Calculated properties

With LAK, we obtain for MgMn6Al2GaAs3 (space group #187) (remark: doubtful: it includes the strain energy of another functional's geometry) a MgMn6Ga3As3–MgMn6Al3As3 mixing energy (P-6m2 endmembers as reference) of 4.628 meV atom⁻¹.

With LAK, we obtain for MgMn6AlGa2As3 (space group P-6m2) (remark: doubtful: it includes the strain energy of another functional's geometry) a MgMn6Ga3As3–MgMn6Al3As3 mixing energy (P-6m2 endmembers as reference) of 3.833 meV atom⁻¹.